Simulation summary

crystal  case  method  remark  decadic logarithm of the uptake rate ratio r(W(110))/r(Si3N4) at 250 °C  decadic logarithm of the uptake rate ratio r(W(110))/r(Si3N4) at 550 °C
W(110) (bare) against a-Si3N4 terminated by NH2 at 4.3 per nm² and NH at 4.3 per nm²  initial uptake of MoCl5 after the inhibitor pyrrole (100 Pa; a full layer wherever it stays), precursor at 10 Pa  transition-state theory on optB88-vdW//r2SCAN+rVV10 (no better than guessing on published processes)  r2SCAN+rVV10 missed its lab check on sticking probabilities; first steps on ideal surfaces, not a film's selectivity; one patch of a glass that a learned potential made; the slab has a lower form; this approach missed its lab check on selectivity; uptake on Si3N4 is rough; uptake on W(110) is rough  0.0  -1.6